| crystal | space group | system | theory | remark | result | observed |
|---|---|---|---|---|---|---|
| chalcopyrite AgAlS2 | I-42d | Pt dopant on an Al site, 1 of 10 replaced | TASK | - | net μ_spin per cell 3 μ_B; largest atomic spin magnetic moment 1.218 μ_B | - |
| Ir3CoSi2 | Pmc21 | (110) surface, 10.4 Å film | DFT-HSE06 | doubtful | WF 4.99 eV | - |
| AgAl | P3m1 | - | DFT-HSE06 | - | electronic DOS in a window of about ±0.4 eV centered on the Fermi energy 0.265 states/eV per atom | - |
| LaIrAl | P-62m | (10-10) surface plane, film 6.1 angstroms in thickness | PET-OMat-S (machine-learned potential) | - | E_surf 1.01 J/m^2 | - |
| Mo4Cr3 | I4/mmm | (100) surface plane, film 7.5 angstroms in thickness | r2SCAN+rVV10 | - | calculated band-gap energy 0.00 eV | - |
| NbNi3 | P6_3/mmc | (10-10) surface plane, film 8.8 angstroms in thickness | DFT (LDA) | - | electronic DOS in a window of about ±0.2 eV centered on the Fermi energy 0.529 states/eV per atom | - |
| HgTeSe2 | C2/m | - | TPSS | doubtful: it includes the strain energy of another functional's geometry | E_f -0.08 eV per atom | - |
| Pt5Au | P4/mmm | Ni dopant on a Pt site (site 3 of 3), 1 of 20 replaced | DFT-PBEsol | - | electronic DOS in a window of about ±0.4 eV centered on the Fermi energy 1.322 states/eV per atom; DOS spin polarization near E_F -7.16 %; net μ_spin per cell 1.857 μ_B; largest atomic spin magnetic moment 0.784 μ_B | - |
| HfTiTa2Ge2 | I4mm | (100) surface plane, film 3.8 angstroms in thickness | DFT-HSE06 | - | WF 3.88 eV | - |
| johachidolite (CaAlB3O7) | - | neutral B vacancy (site 1 of 2), calculated in a cell of 48 atoms | PBEsol+SOC | - | net μ_spin per cell 2.999 μ_B; largest atomic spin magnetic moment 0.493 μ_B; magnitude of the largest atomic orbital magnetic moment 0.003 μ_B | - |
| CsK2At3 | P-3m1 | (10-10) surface plane, film 18.1 angstroms in thickness | HISS | - | calculated direct band gap 3.306 eV | - |
| SiC | Amm2 | (010) surface plane, film 6.3 angstroms in thickness | DFT (LDA) | doubtful: it includes the strain energy of another functional's geometry | E_surf 2.65 J/m^2 | SiC (phase not stated): mean surface energy = 2.8 J/m² (ceramic) |
| Ba2Ir2SnSi | P4mm | Sb substituting for Sn, 1 in 4 | OFR2 | - | electronic DOS in a window of about ±0.4 eV centered on the Fermi energy 0.589 states/eV per atom | - |
| AlGa5P2As4 | C2/m | - | DFT-r2SCAN | - | average distance d_avg from Al to the 6 nearest atoms 2.599 Å; average distance d_avg from Ga to the 6 nearest atoms 2.635 Å | - |
| Cd4ZnS4Se | Imm2 | - | DFT-HSE06 | - | lattice parameter a 4.120 Å; b-axis lattice constant 4.121 Å; cell length c 29.38 Å; crystallographic density D_x 4.808 g/cm3; nearest-neighbor distance averaged over all atoms 2.509 Å; smallest interatomic separation 2.397 Å | - |
| AgAl8 | I4/mmm | (001) surface plane, film 8.0 angstroms in thickness | DFT-r2SCAN | - | WF 4.47 eV | - |
| Hf2TiTe6 | P-3m1 | neutral Te vacancy (site 2 of 3), 36-atom cell, from the pure elements | r2SCAN+D3(BJ) | - | E_form 2.62 eV | - |
| Ti4O5 | I4/m | - | PBEsol+DMFT | - | maximum long-time d-shell magnetic moment in the paramagnetic phase 0.169 μ_B; largest instantaneous d-shell magnetic moment 1.435 μ_B | - |
| BaAu2GeTe4 | I222 | Al substituting for Ge, 1 in 4 | GAM | doubtful: it includes the strain energy of another functional's geometry | substitution energy E_sub 0.93 eV | - |
| CsRb2K2LiBi2 | R-3m | - | MACE-MPA-0 (machine-learned potential) | - | Hill shear modulus 5.30 GPa; polycrystalline Young's modulus (Hill) 13.92 GPa; elastic tensor component C11 21.63 GPa; elastic tensor component C12 8.84 GPa; elastic tensor component C13 5.05 GPa; elastic tensor component C33 31.32 GPa | - |
| In3GaAs3P | P4/mmm | - | MS1 | - | electronic DOS in a window of about ±0.4 eV centered on the Fermi energy 0.490 states/eV per atom | - |
| PdSnSe4 | P2/m | isolated sheet, 3-layer-thick film | r2SCAN+D3(BJ) | - | IP 5.58 eV | - |
| BiSb3S2Se2Te2 | Pm | - | HSE06+D3 | - | crystallographic density D_x 6.037 g/cm3; nearest-neighbor distance averaged over all atoms 2.767 Å; lattice parameter a 7.054 Å; b-axis lattice constant 4.069 Å; cell length c 10.44 Å; conventional unit cell angle β 105.2 deg | - |
| In2HfO5 | - | (001) thin film, ~11 Å thick, indexed on the ordered crystal's axes, outermost In replaced by V | DFT-PBEsol | - | magnetization M 0.25 μ_B/atom | - |